Computed values

crystal & space group & theory & heat of formation [eV atom⁻¹] \\
\hline
HgAg2SiSe3S & Pmn21, #31 & r2SCAN+rVV10 & -0.33 \\